When cesium lithium strontium bromide (CsLiSrBr$_4$) [P2$_1$/m] is calculated with r2SCAN+rVV10, the mean Bader charge (Cs) is 0.86 e, the mean Bader charge (Li) is 0.88 e, the mean Bader charge (Sr) is 1.60 e and the mean Bader charge (Br) is -0.84 e.